Simulation summary

CoPtSi$_{2}$ (Pmc2$_{1}$, no. 26) was studied in PBEsol, where its electronic density of states near the Fermi level (within about 0.4 eV) equals 0.251 states/eV per atom.
Within PBEsol, TaTiB$_{4}$ (P6/mmm, no. 191) is found to have an electronic density of states near the Fermi level (within about 0.4 eV) of 0.243 states/eV per atom.
In experiments on AlSb (zincblende, F-43m), the work function is 4.86 eV. the AlSb (100) surface (I-4m2, no. 119) (slab thickness = 5.4 Å) was studied in rev-vdW-DF2, where its electron work function equals 4.35 eV.
Within r2SCAN+D3(BJ), P substituting for Se in HfSn2S5Se (P3m1) (1 in 4) is found to have an a-axis lattice constant of 3.660 Å, a c of 18.05 Å, a mean dopant–neighbour distance over the 3 closest atoms of 2.615 Å and a change in cell volume per atom of -0.456 %.
Within RPBE, Zr$_{2}$Si (I4/mcm, no. 140) is found to have an electronic density of states near the Fermi level (within about 0.2 eV) of 0.527 states/eV per atom.
Within r²SCAN, Nb$_{6}$AsP$_{5}$ (Imm2, no. 44) (remark: doubtful: it includes the strain energy of another functional's geometry) is found to have a formation energy per atom of -1.01 eV atom⁻¹.
Bi$_{2}$S$_{2}$BrCl (Pmn2$_{1}$, no. 31) was studied in LDA, where its conduction-band effective mass equals 0.40 m0.
Li$_{4}$C$_{2}$SO$_{5}$ (C2, no. 5) was studied in MACE-MPA-0 (machine-learned potential), where its atomic volume equals 11.3 A^3/atom.
Neutral H in an interstitial position in periclase (MgO) (Mg-rich environment, 32 atoms per supercell) was studied in PBE, where its ΔE$_{f}$ equals 3.79 eV.
Experimentally, InSb (F-43m) has a work function of 4.77 eV (300 K, photoelectric emission). Within PBEsol, the InSb (100) surface (Imm2, no. 44) (slab thickness = 16.8 Å) is found to have an electron work function of 4.23 eV.
Within PBE, the ZrS (110) surface (P4/nmm, no. 129) (slab thickness = 7.7 Å) is found to have a mean NN distance of 2.530 Å, a film thickness measured between the outermost atomic centers of 5.573 Å and a shortest interatomic distance d$_{min}$ of 2.437 Å.
Within PBEsol, the MgAl$_{4}$ (010) surface (P-1, no. 2) (slab thickness = 9.4 Å) is found to have a surface energy σ of 1.01 J/m².
A 2D sheet of alpha-MgCl$_{2}$ (R-3m, no. 166) (layer count 1) was studied in LDA (remark: doubtful: it includes the strain energy of another functional's geometry), where its formation energy per atom equals -2.07 eV atom⁻¹.
The (110) surface plane of schiavinatoite (BNbO$_{4}$) (slab thickness = 6.5 Å) was studied in LDA, where its ionization potential (IP) equals 8.15 eV.
the L11 PtCu (11-20) surface (slab thickness = 8.2 Å) was studied in PET-MAD-S 1.6 (machine-learned potential), where its surface energy σ equals 2.21 J/m².
Within PBEsol, Hf$_{2}$CSn MAX phase (remark: doubtful) is found to have an electronic density of states near the Fermi level (within about 0.4 eV) of 0.353 states/eV per atom.
Within PBE, a neutral Ni-on-Cu antisite defect in Ni$_{4}$AgCuSn$_{2}$ (R-3m, no. 166) (supercell of 32 atoms) is found to have an electronic density of states near the Fermi level (within about 0.4 eV) of 0.572 states/eV per atom.
Within HSE06@PBE, MoSeTe (P6$_{3}$mc, no. 186) is found to have a calculated min. direct gap of 1.832 eV.
A 2D sheet of Ge$_{2}$SbBiS$_{5}$ (P3m1, no. 156) (2-layer) was studied in PW91, where its calculated band-gap energy equals 0.54 eV.
the CuPt-ordered InGaAs$_{2}$ (11-20) surface (R3m, no. 160) (slab thickness = 8.3 Å) was studied in PW91, where its ionization potential (IP) equals 4.98 eV.
A 2D sheet of Fe$_{2}$VSe$_{4}$ (C2/m, no. 12) (2-layer) was studied in rev-vdW-DF2, where its net magnetization equals 0.89 μ_B/atom.
A Br atom occupying a Te lattice site in Sn$_{2}$S$_{2}$SeTe (P3m1, no. 156) ((0001) biaxial strain ε$_{∥}$ = -2% (ordered-cell indexing), 1 of 4 sublattice sites) was studied in LDA, where its electronic density of states near the Fermi level (within about 0.4 eV) equals 0.254 states/eV per atom.
A (100)-oriented film of W$_{3}$Ge$_{2}$Si$_{4}$ (t$_{film}$ ≈ 12 Å, surface ∥ parent {112}_tet, Pt replacing the outermost Si) was studied in revPBE, where its electronic density of states near the Fermi level (within about 0.2 eV) equals 0.555 states/eV per atom.
the ZrHfO$_{4}$ (100) surface (I-4m2, no. 119) (slab thickness = 8.1 Å) was studied in PBE, where its surface energy σ equals 0.90 J/m².